iodine transfer from adsorbed SiCl3I to the Si-terminated (10-11) surface of hexagonal MoSi2 to form adsorbed SiCl3
functional: RPBE//rev-vdW-DF2
remark: the reactant is unbound in this method, so this means little
activation energy (Ea) relative to the adsorbed reactant state: 0.60 eV

aqueous [VCl(OH)3(H2O)]⁻, trigonal bipyramidal, triplet
functional: ωB97M-V/SMD//B3LYP-D4 with no outer waters
partial charge on V from IAO population analysis: 1.33 e
Knizia IAO charge on the ligated Cl atom: -0.72 e
average OH ligand charge (IAO): -0.58 e
sum of IAO atomic charges over the coordinated water molecule: 0.13 e
most positive H atomic charge (IAO): 0.431 e
net spin population (α − β) on V: 2.00

O_i at the CoSi2(111)/Ru(0001) CSL interface (Si-terminated CoSi2), solute coverage 1 atom per 0.86 nm², 7:13 coincidence cell, 5.2° rotation, Ru strained 2% and 2%
functional: RPBE
remark: the same calculation in r2SCAN missed its lab check; an idealized interface, with no sites tried inside the Ru; the conductor would break within itself first
Rice-Wang change in cleavage work per impurity atom (negative when embrittling), impurity left on the CoSi2 side of the cleaved interface: -0.87 eV

amorphous In-Ga oxide (In:Ga = 1:5), O atom (bonded to 1 In and 2 Ga; 3.22 Å from the defect) at an O vacancy (charge 0; the missing O was bonded to 1 In and 2 Ga; nearest metals In at 1.5 Å, Ga at 1.8 Å, Ga at 2.5 Å, Ga at 3.4 Å and Ga at 3.7 Å)
functional: r2SCAN
remark: not checked against measurements; a learned potential made the glass; with the core hole its sign may differ
ΔEB(O 1s, initial state) with respect to the pristine-film O average: -0.15 eV
initial-state O 1s core-level binding energy shift relative to the same atom in the defect-free structure: -0.16 eV

P21/c monoclinic phase of Hf0.5Zr0.5O2 with Ni dopants at 6.25% of cation sites and charge-neutralizing O vacancies at 3.12% of sites, no applied stress, one SQS realization with cell contents Hf15Zr15Ni2O62
functional: HSE06
remark: not checked against measurements
average high-frequency dielectric constant ε∞: 4.32

decomposition of surface-bound CH3C(C)CH to surface-bound CH3CC and CH on silicon-terminated Mo3Si(110)
functional: harmonic transition-state theory on optB88-vdW//rev-vdW-DF2
remark: the same calculation in rev-vdW-DF2 missed its lab check on barriers
log10 of the forward rate coefficient in s⁻¹ at 200 °C: -2.6
log10 of the forward rate coefficient in s⁻¹ at 300 °C: 0.2
log10 of the forward rate coefficient in s⁻¹ at 400 °C: 2.2
base-10 logarithm of the per-site reverse rate constant in s⁻¹ at 300 °C and unit coverages: 8.2

Si-covered Mo(110) surface (atomic Si adlayer), slab area 1.12 × 10⁻¹⁴ cm² per cell
functional: optB88-vdW//rev-vdW-DF2
integral formation energy per adsorbate at 16.9 nm⁻², SiH4(g)/H2(g) references: -0.63 eV

clean Si(001) 2×1 surface terminated by two atomic layers of Ge, neutral C atom on Si's site, slab model with a 2.36 nm² lateral cell
functional: RPBE//r²SCAN+rVV10
remark: r2SCAN+rVV10 missed its lab check
energy change on moving the atom from the ninth to the third layer, between dimer rows: 0.26 eV
E_seg, 9th → 3rd layer, under a dimer row (negative if favorable): -0.43 eV
ΔE_seg (L9 → L4, trough site between dimer rows), <0 favourable: 0.03 eV
fourth-layer segregation energy under a dimer row, referenced to the ninth layer, negative if favourable: -0.49 eV
layer-9-to-layer-6 segregation energy, negative values favour segregation: -0.06 eV

HCl on bare TiN(111) (Ti termination), molecular adsorbate, areal density 1.08 nm⁻²
functional: rev-vdW-DF2
remark: at best metastable, as a reacted form is lower in r2SCAN+rVV10
shortest bond length between an Cl atom of the adsorbate and an Ti atom of the surface: 2.59 angstrom

thermal atomic layer deposition of ruthenium on Ru(0001) with (ethylbenzene)(1,3-butadiene)ruthenium (EBBDRu) as the precursor and O3 as the co-reactant, doses: 10 Pa for 2 s then 100 Pa for 10 s, with 5 s purges, PhEt: ethylbenzene
functional: a mean-field microkinetic model on rev-vdW-DF2 (worse than guessing on published processes)
remark: this model missed its lab check; the precursor already loosens a ligand as it lands; the model has no sink for the precursor's carbon, so any that stays limits growth; no growth of Ru, with solid RuO2 favoured; that may be false, as this functional puts deposition too far uphill
net Ru growth per cycle at 100 °C: 0.00 atoms/nm²

the gas-phase reaction ZnCl2(PH3) → ZnCl2 + PH3
functional: PBE0-D3(BJ)
remark: not checked against measurements
reaction enthalpy for bond cleavage at 298 K: 43.5 kJ/mol
reaction entropy change at 298 K, 1 bar: 102 J/(mol K)

c-silicon, Sc in an interstitial position (Sc_i), charge 0, spin 3/2, about Td symmetry, nucleus: Si with 4 Si at 2.35 to 2.36 Å, 8.06 Å from the atom with the most spin, mean of 24 alike
functional: HSE06
remark: the ground state is unsure; sensitive to the k-mesh; the isotropic part lacks core polarization
²⁹Si a_iso: -3.93 MHz
axial spin-dipolar term b of the ²⁹Si A-tensor (A∥ = a_iso + 2b): -0.07 MHz

isolated neutral Mg–Cs diatomic system, lowest state identified, atoms colliding head-on, vs. initial relative kinetic energy
functional: scalar-relativistic CCSD(T)
remark: not checked against measurements
apsis of the collision at 1000 eV: 0.541 angstrom
apsis of the collision at 3000 eV: 0.3619 angstrom

CH3CC/Al3Ta(110) (Al-terminated)
functional: rev-vdW-DF2
closest C(ads)–Ta(surf) contact: 2.04 angstrom
closest C(ads)–Al(surf) contact: 2.12 angstrom
longest C–C bond in the adsorbed species: 1.50 angstrom
intra-adsorbate C–H bond length: 1.10 angstrom

gaseous W(CO)2, name: dicarbonyltungsten
functional: ωB97M-V//ωB97X-D3(BJ)
remark: not checked against measurements; a ground state's spin is unsure
adiabatic IP: 7.09 eV

a-Al2O3 (7.2 OH/nm²), reaction O-H* + InCp → O-In* + CpH (InCp = (cyclopentadienyl)indium), A = 1.11 nm², P = 10 Pa
functional: transition-state theory on ωB97M-V//r²SCAN+rVV10
remark: r2SCAN+rVV10 missed its lab check on sticking probabilities; one patch of a glass that a learned potential made; the adsorbed molecule has a nearly broken bond; the slab has a lower form
log10 of the net turnover frequency in s⁻¹ at 150 °C, neglecting competing reactions: 0.3
log10 of the net turnover frequency in s⁻¹ at 250 °C, neglecting competing reactions: 0.3
log10 of the net turnover frequency in s⁻¹ at 350 °C, neglecting competing reactions: 0.4
log10 of the net turnover frequency in s⁻¹ at 450 °C, neglecting competing reactions: 0.4